Cs1 H6 K1 Si1 (F-43m), (1 1 0) slab, 11.4 Å thick layer
functional: PBEsol+D3(BJ)
electron affinity: 1.87 eV

As1 La1 S1 Sr1 (R3m), (11-20) slab, 6.5 Å thick layer
functional: SCAN
electron affinity: 2.90 eV

PbI2 (P3m1), sheet, 2 layers
functional: HSE12
electron affinity: 3.56 eV

Cs2CuBrCl6 (I4/mmm), (100) surface, 3.7 Å film
functional: DFT (r2SCAN)
electron affinity: 6.07 eV

Ge1 O6 Sc1 Ta1 (P4_2nm), (1 0 0) slab, 7.0 Å thick layer
functional: hybrid DFT (HSE06)
electron affinity: 4.25 eV

C1 Si6 Sn1 (Cm), (0 1 0) slab, 7.3 Å thick layer
functional: hybrid DFT (HSE06)
electron affinity: 4.46 eV

Cs2 Se4 Sr1 Zn2 (C2/m), (0 1 0) slab, 8.4 Å thick layer
functional: MS0
electron affinity: 2.30 eV

ordered GaP0.75Sb0.25 (Cm), (0 1 0) slab, 5.9 Å thick layer
functional: DFT-PBEsol
electron affinity: 5.00 eV